Simulation summary

Ba2Ta2O7 (C2/m) by r2SCAN meta-GGA → mean distance between the barium site and the 6 closest atoms 2.654 Å
WHfSi2 (Imm2) by SevenNet-l3i5 (machine-learned potential) → lowest zone-center optical phonon frequency (negative if imaginary) -63.55 cm⁻¹
WMn2 (Fd-3m) by HSE06 hybrid DFT → calculated E_g 0.0 eV
Y3PdAg2 (P4/mmm) by r2SCAN meta-GGA → phonon contribution to the basal-plane electrical resistivity at 300 K 19.61 micro-ohm cm, 300 K lattice-scattering resistivity along c 22.50 micro-ohm cm, total EPC strength λ 0.436, electron MFP at 300 K 5.768 nm
RbBeAs (P-6m2) by GGA-PBEsol (remark: doubtful) → average high-frequency dielectric constant 7.145, κ_l,avg (300 K) 9.315 W m⁻¹ K⁻¹, in-plane (⊥ c) lattice thermal conductivity at 300 K 12.32 W m⁻¹ K⁻¹, c-axis component of the lattice thermal conductivity tensor at 300 K 3.303 W m⁻¹ K⁻¹, direction-averaged lattice contribution to the thermal conductivity at 300 K with every element isotopically pure 9.395 W m⁻¹ K⁻¹, n_∞ (orientational average) 2.673
Cs2KMoBrF5 (I4mm), (001)-plane biaxial strain: -3% by PBEsol+SOC → maximum local spin moment 2.484 Bohr magnetons, largest absolute orbital contribution to an atom's magnetic moment 0.077 Bohr magnetons
ScZrRuAu (P4mm) by GGA-PBEsol → C33 175.4 GPa, C44 50.85 GPa, ħω_p (directional average) 5.018 eV, ω_p (basal plane) 4.771 eV, intraband plasma frequency ω_p (E ∥ c) 5.477 eV, ρ_0λ averaged over transport directions 10.08 10⁻¹⁶ Ω m²
LuScO2S (P4mm) by PET-OMat-S (machine-learned potential) → lowest zone-center optical phonon frequency (negative if imaginary) 99.32 cm⁻¹, κ_l,avg (300 K) 5.920 W m⁻¹ K⁻¹, in-plane (⊥ c) lattice thermal conductivity at 300 K 6.877 W m⁻¹ K⁻¹, c-axis component of the lattice thermal conductivity tensor at 300 K 4.006 W m⁻¹ K⁻¹, direction-averaged lattice contribution to the thermal conductivity at 300 K with every element isotopically pure 5.928 W m⁻¹ K⁻¹